Compound & System & Functional & Remark & Calculated E_LUMO − E_HOMO of the thin slab in the TS configuration (surface states counted) [eV] \\
\hline
amorphous SiO2 with a surface OH density of 4.1 nm⁻² & reaction O-H* + O-As(NMe2)2* → (O)2As(NMe2)* + HNMe2 (later ligand exchange; following O-H* + As(NMe2)3 → O-As(NMe2)2* + HNMe2; the grafted As is bonded to one O of the surface), lateral cell size 1.45 nm² & HSE06-D3(BJ)//r2SCAN+rVV10 & one patch of a glass that a learned potential made; the saddle covers only part of the step & 4.37 \\